nickel silicide (NiSi2) [Fm-3m, No. 225], randomly located silicon vacancy defects (V_Si), 2.9 defects per 100 lattice sites, i.e. 4% of the Si sublattice
functional: DFT-PBEsol
typical nearest-neighbor distance d(Ni–Ni): 3.73 Å
typical separation of Ni from its nearest Si neighbour: 2.30 Å
typical nearest-neighbor distance d(Si–Si): 2.66 Å